A (11-20)-oriented surface of trigonal ordered Ge0.25Si0.75 (space group P3m1) (15.6 Å layer with hydrogen surface passivation) was studied in PBE0@PBE, where its electron affinity equals 3.0 eV. A (11-20)-oriented surface of trigonal Sn2CGe (space group P3m1) (3.9-Å-thick slab) was studied in DFT (PBEsol), where its electron affinity equals 4.1 eV. A (100) film of Al3P2As (about 8 Å thick ({110} on the underlying cubic axes), with Sb for the outermost As) was studied in optB86b-vdW, where its electron affinity equals 4.4 eV. The (11-20) surface of Mg3ZnO4 (space group P3m1) (6.4 Å film) was studied in revPBE, where its electron affinity equals 2.3 eV. A (1 1 0)-oriented surface of β-Y2Si2O7 (space group C2/m) (16.1-Å-thick slab) was studied in DFT (PBEsol), where its electron affinity equals 2.1 eV. A (1 1 0)-oriented surface of tetragonal ordered Rb0.5K0.5Cl (space group P4/mmm) (19.7-Å-thick slab) was studied in PBE+D3, where its electron affinity equals 1.3 eV. Within r2SCAN meta-GGA, the (10-10) surface of AcN (space group P63mc) (3.7 Å film) is found to have an electron affinity of 1.5 eV. A 2D slab of ordered MoSe1.5Te0.5 was studied in DFT (PBE) (remark: doubtful), where its electron affinity equals 3.6 eV. A (1 0 0)-oriented surface of tetragonal ordered In0.25Ga0.25Al0.5N (space group I-4) (6.8-Å-thick slab) was studied in r2SCAN meta-GGA, where its electron affinity equals 4.6 eV. A (0 1 0)-oriented surface of monoclinic rubidium calcium hafnium selenide (Rb2CaHfSe4) (space group C2/m) (10.1-Å-thick slab) was studied in DFT (PBEsol), where its electron affinity equals 3.7 eV. A (1 0 0)-oriented surface of alpha-cristobalite-like CO2 (6.1-Å-thick slab) was studied in DFT (PBE), where its electron affinity equals 4.4 eV. Within DFT (PBEsol), a (0001)-oriented surface of α-quartz GeO2 (space group P3221) (9.5-Å-thick slab) is found to have an electron affinity of 4.9 eV. Within HSE06 hybrid DFT, a (11-20)-oriented surface of rhombohedral ordered PbS0.5Se0.5 (space group R-3m) (4.3-Å-thick slab) is found to have an electron affinity of 3.0 eV. A 2D slab of monoclinic ordered MoTe0.5S1.5 (space group Cm) (N = 2 layers) was studied in DFT-LDA (remark: doubtful), where its electron affinity equals 3.8 eV. Within PBE+D3(BJ), a 2D slab of GeSSe (remark: doubtful) is found to have an electron affinity of 5.6 eV. A (11-20)-oriented surface of rhombohedral lithium indium oxide (LiInO2) (space group R-3m) (9.5-Å-thick slab) was studied in PBE0@PBE, where its electron affinity equals 3.2 eV. Within r2SCAN+rVV10, a 2D slab of monoclinic ordered W0.5Mo0.5Te2 (space group Cm) (N = 3 layers) (remark: doubtful) is found to have an electron affinity of 3.9 eV. Within DFT (PBEsol), a (0 1 0)-oriented surface of orthorhombic ordered Ge0.5Si0.5O2 (space group Cmmm) (6.1-Å-thick slab) is found to have an electron affinity of 5.6 eV. A (10-10)-oriented surface of alpha-NaS (4.4-Å-thick slab) was studied in DFT (PBEsol), where its electron affinity equals 2.4 eV. A (11-20)-oriented surface of trigonal MgSiN2 (space group P3m1) (6.2-Å-thick slab) was studied in r2SCAN meta-GGA, where its electron affinity equals 2.8 eV. Within PBE+D3(BJ), a (1 1 0)-oriented surface of orthorhombic tridymite (SiO2) (space group C2221) (8.8-Å-thick slab) is found to have an electron affinity of 4.5 eV. When SiO2 (amorphous) is measured, the electron affinity is 0.9 eV (300 K, approximate). Within DFT (PBE), a neutral S-on-W antisite in a sheet of WMoS4 (36-atom cell) is found to have an electron affinity of 5.0 eV. Within DFT (PBEsol), a (0 1 0)-oriented surface of monoclinic ordered Hf0.5Zr0.5O2 (space group Pc) (15.7-Å-thick slab) is found to have an electron affinity of 3.5 eV. Within DFT (PBE), a (1 0 0)-oriented surface of monoclinic Ga6P3Sb2As (space group C2) (6.1-Å-thick slab) is found to have an electron affinity of 4.6 eV. Within r2SCAN meta-GGA, the (11-20) surface of GaAl4P5 (space group R3m) (7.7 Å film) is found to have an electron affinity of 4.3 eV. Within HSE06@PBE, a (11-20)-oriented surface of rhombohedral CdPbSTe (space group R3m) (4.2-Å-thick slab) is found to have an electron affinity of 3.2 eV. Within DFT (PBEsol), a (11-20)-oriented surface of rhombohedral yttrium aluminum oxide (YAlO3) (space group R-3c) (5.3-Å-thick slab) is found to have an electron affinity of 2.3 eV. Within DFT (PBEsol), a (11-20)-oriented surface of rhombohedral ordered ZnSe0.4Te0.6 (space group R3m) (8.4-Å-thick slab) is found to have an electron affinity of 3.6 eV. Within DFT-LDA, a (1 0 0)-oriented surface of tetragonal lead tin titanium oxide (Pb2SnTiO6) (space group I4/m) (11.4-Å-thick slab) is found to have an electron affinity of 4.3 eV. A (11-20)-oriented surface of CuPt-ordered GaAs0.5Sb0.5 (space group R3m) (8.3-Å-thick slab) was studied in rVV10, where its electron affinity equals 4.1 eV. A (11-20)-oriented surface of trigonal In3P2As (space group P3m1) (4.3-Å-thick slab) was studied in r2SCAN meta-GGA, where its electron affinity equals 3.5 eV. Within SCAN, a 2D slab of rhombohedral GeSb2Te4 (space group R3m) (1 layer thick) (remark: doubtful) is found to have an electron affinity of 4.8 eV.